Computed values

r²SCAN gives the (111) face of Nb₃Co in Pm3̄n (remark: on (111), next to Nb) a barrier to splitting gaseous CH4 in r2SCAN of 0.246 eV, an energy of CH4's fragments side by side in r2SCAN of -0.73 eV and a transition-state energy for splitting CH4 in r2SCAN of 0.25 eV. r²SCAN predicts that Y3GaSi3 in Imm2 has a shear modulus of 69 GPa and a Young's modulus of 165 GPa. r²SCAN gives Sc₃MoN₄ in P2/c a formation energy of -1.8 eV/atom. r²SCAN predicts that the (120) face of Ba₂AlGe₂ in Ibam has a work function of 2.3 eV. r²SCAN gives the (021) surface of Ca3Au3In in Cmcm a surface energy of 0.7 J/m2. r2SCAN+rVV10 predicts that Cu₂GeTe₂S in Imm2 has a volume of 23 Å³/atom. r²SCAN predicts that Ho2Ni2Al in Immm (remark: 4f moments left out) has a magnetic moment of 0.0 μB/atom. r2SCAN+rVV10 predicts that CdZnPb2As4 in I-4 has a shear modulus of 24 GPa and a Young's modulus of 63 GPa. r²SCAN predicts that LiMgIrGa in F4̄3m has a bulk modulus of 114 GPa. r²SCAN predicts that the (111) face of VNiB in Cmcm (NM calculation) has a work function of 4.9 eV. the study of doping limits (r2SCAN+rVV10, against HSE06's band edges) gives Li3BiBr6 in C2 a n-type doping limit below the conduction-band bottom of 1.99 eV. r²SCAN gives SrCu₂Zn₃ in Cmcm a mean energy of a set of vacancies of 1.14 eV.